Calculated properties

r2SCAN predicts that NiMnVS4 in No. 74 has a net spin moment of 0.57 Bohr magnetons per atom.